First-principles data

Q: What does r2SCAN molecular dynamics give for a recoil event initiated on the nitrogen sublattice of Al1 N1 [P6₃mc] (wurtzite (B4), 4-fold coordinated by Al, 192-atom box at 0 K, initial momentum tilted about 3° from [0001̄] and 3° from the bond vector toward a neighbor, with the Al atom 1.9 Å ahead lying 0.1 Å off the recoil axis, one simulation with 117 eV transferred to the struck atom)?
A: The kinetic energy of the struck atom (at 2.25 fs) is 86.08 eV, the kinetic energy of the struck atom (at 3.47 fs) is 24.02 eV, the kinetic energy of the struck atom (at 5.23 fs) is 6.70 eV, the kinetic energy of the struck atom (at 7.95 fs) is 17.24 eV, the kinetic energy of the struck atom (at 11.56 fs) is 17.78 eV and the kinetic energy of the struck atom (at 17.52 fs) is 11.25 eV.

Task: estimate the r2SCAN molecular dynamics result for a recoiling Mg atom in MgO [Fm-3m] (bonded to 6 O, 184-atom cell at 0 K, kicked about 3° off [211], 37° from pointing at a bonded neighbour, on a line that passes 1.1 Å from the O atom 3.5 Å ahead, one trajectory after a recoil of 56.3 eV).
Answer: kinetic energy of the struck atom (at 385.67 fs) 0.19 eV